crystal, system, functional, remark, result
"gallium zinc oxide (amorphous, 1 Ga per 1 Zn)", "Zn atom (bonded to 4 O; 3.81 Å from the defect) at an O vacancy holding one H (charge -1; as H on metal; the missing O was bonded to 2 Ga and 1 Zn; nearest metals Ga at 1.2 Å, Ga at 1.7 Å, Zn at 2.7 Å, Ga at 3.5 Å and Zn at 3.6 Å)", DFT (r2SCAN), such values missed their lab check; a learned potential made the glass; metals trap two of the electrons, ⁶⁷Zn quadrupolar coupling constant C_Q 18.6 MHz; electric-field-gradient (EFG) asymmetry η 0.61
amorphous In-Ga-Zn oxide (In:Ga:Zn = 2:1:3), "Zn atom (bonded to 5 O; to 4 O without the defect; 1.94 Å from the defect) at an O vacancy (charge +2; the missing O was bonded to 1 In and 3 Zn; nearest metals Zn at 1.9 Å, Zn at 2.1 Å, In at 2.5 Å, Zn at 2.6 Å and Zn at 3.1 Å)", HSE06 on r2SCAN geometries, such values missed their lab check; a learned potential made the glass, ⁶⁷Zn quadrupolar coupling constant C_Q 24.1 MHz
"gallium zinc oxide (amorphous, 1 Ga per 5 Zn)", "Zn atom (bonded to 4 O; 3.74 Å from the defect) at an O vacancy with one H 2.1 Å away (charge -1; as H on metal; the missing O was bonded to 1 Ga and 2 Zn; the metals nearest to the vacant site are Ga at 1.4 Å, Zn at 1.7 Å, Zn at 1.7 Å, Zn at 2.9 Å and Ga at 3.2 Å)", LAK on r2SCAN geometries, "such values missed their lab check; a learned potential made the glass; metals trap two of the electrons, and in HSE06 such forms are almost never as stable as charge +1", ⁶⁷Zn quadrupolar coupling constant C_Q 32.0 MHz
"indium zinc oxide (amorphous, 2 In per 1 Zn)", "Zn atom (bonded to 4 O; 2.50 Å from the defect) at interstitial H (charge +1; as a hydroxyl; nearest metals Zn at 2.5 Å, In at 2.6 Å, In at 2.7 Å, In at 3.1 Å and Zn at 3.1 Å)", DFT (r2SCAN), such values missed their lab check; a learned potential made the glass; includes a lasting rearrangement of the glass, ⁶⁷Zn quadrupolar coupling constant C_Q 23.0 MHz; electric-field-gradient (EFG) asymmetry η 0.27